Crystal, Space group, Theory, Result
PrB2O4Cl, P-1, DFT-r2SCAN, electron eff. mass (8° off the (100) normal) 0.97 m₀; me* at 4° from [011] 3.5 m₀; me* at 17° from [01−1] 14 m₀
BaAg2SiTeSe3, Cm, r²SCAN+rVV10, electron effective mass along [010] 0.15 m₀; electron mass 3° off the ab-plane normal 0.17 m₀; effective electron mass at 3° to the a direction 0.29 m₀
USn2Se4, Pbam, r²SCAN+rVV10, electron effective mass along [010] 1.6 m₀; electron effective mass along c 2.1 m₀; me* along a 4.3 m₀
La2NiGeO6, C2/m, r²SCAN+U, me* (⊥ bc) 1.6 m₀; electron effective mass along c 3.0 m₀; electron effective mass along [010] 3.0 m₀
NaGaGe2O6, C2/c, DFT-r2SCAN, electron eff. mass (6° off the (100) normal) 0.33 m₀; effective electron mass m*e (⊥ to that direction) 0.36 m₀
La2TaON3, Immm, DFT-r2SCAN, electron effective mass along [010] 0.19 m₀; me* along a 0.26 m₀
Cs2RbMgF5, Immm, DFT-r2SCAN, electron effective mass along [010] 0.47 m₀; me* along a 0.51 m₀; electron effective mass along c 0.85 m₀
C8H10N4O2, P2_1/c, r²SCAN+rVV10, me* along a 0.96 m₀; electron effective mass along [010] 2.2 m₀
GdCrIrO6, P-31c, r²SCAN+U, effective mass of conduction electrons within the a–b plane 1.9 m₀; electron effective mass along c 0.65 m₀
FrAuS2, Cmcm, r²SCAN+rVV10, electron effective mass along c 0.32 m₀; electron effective mass along [010] 2.5 m₀; me* along a 2.7 m₀
C12H10Cl2N2, P21/c, r²SCAN+rVV10, electron mass 2° off the ab-plane normal 2.3 m₀; electron effective mass along [010] 5.4 m₀; effective electron mass at 2° to the a direction 14 m₀
KCaMoF6, P-31c, r²SCAN+U, effective mass of conduction electrons within the a–b plane 0.62 m₀; electron effective mass along c 0.61 m₀
α-Bi4(P2Se6)3, -, r²SCAN+rVV10, electron effective mass along [010] 0.46 m₀; effective electron mass at 8° to the a direction 0.73 m₀; electron mass 8° off the ab-plane normal 4.9 m₀
Cs2SrU2O7, I4/mmm, r²SCAN+U, effective mass of conduction electrons within the a–b plane 3.2 m₀
PbSeO4, I4_1/a, DFT-r2SCAN, effective mass of conduction electrons within the a–b plane 0.57 m₀; electron effective mass along c 0.56 m₀
YBe3As3, R-3, DFT-r2SCAN, effective mass of conduction electrons within the a–b plane 0.36 m₀; electron effective mass along c 1.0 m₀
Sn2O(CO3), P212121, DFT-r2SCAN, me* along a 0.87 m₀; electron effective mass along [010] 1.4 m₀; electron effective mass along c 3.9 m₀
Cs4Y2O4(O2), C2/m, DFT-r2SCAN, conduction-band effective mass normal to the (001) plane 0.85 m₀; electron effective mass along [010] 1.0 m₀; me* along a 2.1 m₀
Sr2CoTcO6, P-1, r²SCAN+U, effective electron mass at 2° to the a direction 1.9 m₀; electron effective mass me* (11° off the b-axis) 4.1 m₀; electron mass 11° off the ab-plane normal 7.6 m₀
CuCo3(PO4)4, Pm, r²SCAN+U, electron effective mass along [010] 0.54 m₀; me* at 23° from [101] 34 m₀
KSn2VBr8, P-1, r²SCAN+U+rVV10, electron effective mass me* (4° off the b-axis) 26 m₀
Ba2Nb3WO12, R-3m, r²SCAN+U, effective mass of conduction electrons within the a–b plane 1.1 m₀; electron effective mass along c 0.58 m₀
KErS2, R-3m, r²SCAN+rVV10, effective mass of conduction electrons within the a–b plane 0.48 m₀; electron effective mass along c 0.70 m₀
GaBr3, P2_1/c, r²SCAN+rVV10, electron effective mass along c 0.53 m₀; electron effective mass along [010] 0.54 m₀; me* (⊥ bc) 0.60 m₀